DFT results

PBE0-D3(BJ) on r2SCAN+rVV10 geometries run on amorphous Al2O3, reaction Al-O + NH3 → Al-NH2 + H-O of one molecule with one Al-O bond, at one 1.75 Å bond picked for a low product, with the attacked Al bonded to 4 O, and the leaving O to 2 Al at an angle of 141° to the bond (remark: a learned potential made the glass; the molecule splits at another bond first; the attacked bond doesn't fully break) finished: theoretical gap of the cell at Γ (in the product) = 6.29 eV